Calculated properties

When Ge substituting for Si (3-fold site) in Hf3Ni2Si4 in C2/m (1 in 12) is calculated with PET-OMat-S (machine-learned potential), the substitution energy is 0.63 eV.
When Pb_{Al} (site 1 of 3) in WAl5 in P6322 (1 in 40) is calculated with r2SCAN+SOC, the substitution energy is 2.86 eV.
When Se_{S} in chalcopyrite CuBS2 (1 in 16) is calculated with SevenNet-l3i5 (machine-learned potential), the substitution energy is 0.50 eV.
We ran r2SCAN+D3(BJ)+SOC on C substituting for S (6-fold site) in Nb3S4 in P63/m (1 in 16) and found that its substitution energy is 2.67 eV.
We ran HSE06 on Pd_{As} in Cu3AsS4 in P-43m (1 in 4) and found that its substitution energy is 1.55 eV.
We ran PBEsol on Hf_{Ti} in TiVAl2 in P4/mmm (1 in 9) and found that its substitution energy is 0.32 eV.
We ran r2SCAN+rVV10 on Cu_{Fe} in FeIn2Se4 in I-4 (1 in 5) (remark: doubtful: it includes the strain energy of another functional's geometry) and found that its substitution energy is 0.12 eV.
We ran PET-OMat-S (machine-learned potential) on Cd_{Au} in YAu2 in I4/mmm (1 in 18) and found that its substitution energy is 0.77 eV.